Simulation summary

An O atom (bonded to 4 In at 2.10 to 2.27 Å) in indium gallium oxide (amorphous, 3 In per 1 Ga) (defect-free, melt-quenched sample 8) was studied in r2SCAN with semicore states (remark: such values missed their lab check; a learned potential made the glass), where its ¹⁷O NMR quadrupolar coupling parameter C_Q equals 2.06 MHz. An O atom (bonded to 2 In and 1 Zn at 1.97 to 2.13 Å) in amorphous In-Zn oxide (In:Zn = 1:3) (defect-free, quenched sample 6) was studied in LAK on r2SCAN geometries (remark: such values missed their lab check; a learned potential made the glass), where its ¹⁷O NMR quadrupolar coupling parameter C_Q equals 2.67 MHz.